Simulation summary

At the DFT-r2SCAN level, La$_{3}$In$_{2}$Al$_{4}$ in C2/m, no. 12 shows a stiffness coefficient c$_{46}$ of -2.4 GPa.
According to DFT-r2SCAN, AuIn8Bi2 in C2/m has a N(E$_{F}$) including spin-orbit coupling of 0.42 per eV per atom.
At the DFT-r2SCAN level, SrTaSbO$_{6}$ in P$\bar{3}$1c, no. 163 shows a m*$_{DOS}$ (electrons) of 2.3 mₑ, an effective conduction band density of states (300 K) of 8.9e+19 cm⁻³, an energy separation to the next conduction band of 0.00 eV, an effective mass (holes) of 7.0 mₑ, a m$_{h}$* (DOS) of 12 mₑ and a valence-band effective DOS at 300 K of 1e+21 cm⁻³.
According to DFT-r2SCAN, Cu$_{2}$HgGeTeS$_{3}$ in Cm, no. 8 has a stiffness coefficient c$_{44}$ of 34.2 GPa, a stiffness coefficient c$_{55}$ of 35.9 GPa, a stiffness coefficient c$_{66}$ of 17.1 GPa, a stiffness coefficient c$_{15}$ of -1.3 GPa, a stiffness coefficient c$_{25}$ of -0.6 GPa and a stiffness coefficient c$_{35}$ of -0.2 GPa.